Computed values

| formula | system | functional | remark | result |
|---|---|---|---|---|
| gaseous AlH(OH)2 | name: hydridodihydroxoaluminium | ωB97M-V//ωB97X-D3(BJ) | a structure keeps a stray imaginary mode | change in cation energy upon geometry optimization from the neutral structure -0.87 eV |
| gaseous SiCl3I | name: trichloroiodosilane | ωB97M-V//ωB97X-D3(BJ) | - | change in cation energy upon geometry optimization from the neutral structure -0.40 eV |
| gaseous IrMeCl3 | name: trichloro(methyl)iridium | ωB97M-V//ωB97X-D3(BJ) | - | change in cation energy upon geometry optimization from the neutral structure -0.53 eV |
| gaseous ZrCpF2 | name: (cyclopentadienyl)difluorozirconium | ωB97M-V//ωB97X-D3(BJ) | - | change in cation energy upon geometry optimization from the neutral structure -0.10 eV; ΔE for anion relaxation from the neutral equilibrium structure -0.06 eV |
| gaseous TiF4(py) | name: tetrafluoro(pyridine)titanium | ωB97M-V//ωB97X-D3(BJ) | - | energy change of the cation on relaxation from the neutral geometry (cation consists of weakly bound fragments) -0.61 eV; E⁻(R_anion) − E⁻(R_neutral) for an anion made of weakly interacting fragments -0.75 eV |
| gaseous Hf(NMe2)2(OH)2 | name: bis(dimethylamido)dihydroxohafnium | ωB97M-V//ωB97X-D3(BJ) | - | change in cation energy upon geometry optimization from the neutral structure -0.61 eV |
| gaseous TaFCl | name: chlorofluorotantalum | ωB97M-V//ωB97X-D3(BJ) | a ground state's spin is unsure | change in cation energy upon geometry optimization from the neutral structure -0.52 eV; ΔE for anion relaxation from the neutral equilibrium structure -0.02 eV |
| gaseous GaCl2(AsH3) | name: (arsine)dichlorogallium | ωB97M-V//ωB97X-D3(BJ) | - | change in cation energy upon geometry optimization from the neutral structure -1.31 eV; ΔE for anion relaxation from the neutral equilibrium structure -1.10 eV |
| gaseous Ir(MeCp)(C4H6) | name: (butadiene)(methylcyclopentadienyl)iridium | ωB97M-V//ωB97X-D3(BJ) | - | change in cation energy upon geometry optimization from the neutral structure -0.49 eV |
| gaseous Ru(cod)(CO) | name: carbonyl(1,5-cyclooctadiene)ruthenium | ωB97M-V//ωB97X-D3(BJ) | - | change in cation energy upon geometry optimization from the neutral structure -0.62 eV; ΔE for anion relaxation from the neutral equilibrium structure -0.26 eV |
| gaseous SnMe2(OMe) | name: methoxodimethyltin | ωB97M-V//ωB97X-D3(BJ) | - | change in cation energy upon geometry optimization from the neutral structure -1.02 eV; ΔE for anion relaxation from the neutral equilibrium structure -0.60 eV |
| gaseous WO2(OiPr)2 | name: diisopropoxodioxotungsten | ωB97M-V//ωB97X-D3(BJ) | - | change in cation energy upon geometry optimization from the neutral structure -0.58 eV |
| gaseous InOF | name: fluorooxoindium | ωB97M-V//ωB97X-D3(BJ) | - | change in cation energy upon geometry optimization from the neutral structure -0.22 eV; ΔE for anion relaxation from the neutral equilibrium structure -0.96 eV |
| gaseous GeS2 | name: germanium disulfide | ωB97M-V//ωB97X-D3(BJ) | - | change in cation energy upon geometry optimization from the neutral structure -0.02 eV; ΔE for anion relaxation from the neutral equilibrium structure -1.39 eV |
| gaseous RuEt(CO) | name: carbonyl(ethyl)ruthenium | ωB97M-V//ωB97X-D3(BJ) | a ground state's spin is unsure | cation relaxation energy (E_rearranged − E_neutral geometry) -0.33 eV; ΔE for anion relaxation from the neutral equilibrium structure -0.05 eV |
| gaseous ZnH(SiH3) | name: hydrido(silyl)zinc | ωB97M-V//ωB97X-D3(BJ) | - | change in cation energy upon geometry optimization from the neutral structure -0.50 eV |